Simulation summary

crystal	symmetry	functional	hole conductivity effective mass (directional harmonic mean) [mₑ]
In2Al2SSe3	Pm	mTASK	0.553